Simulation summary

| crystal | space group | system | functional | remark | on-site force constant of Ba along the softest direction [eV/Å²] | on-site force constant of Ba along the intermediate principal axis [eV/Å²] | largest eigenvalue of the on-site force-constant matrix of Ba [eV/Å²] |
|---|---|---|---|---|---|---|---|
| beta-Ga2O3 | C2/m | Ba on Ga's site, tetrahedral Ga site, charge -1 | HSE06 | its small supercell probably lowers the symmetry | 12.9 | 15.9 | 17.5 |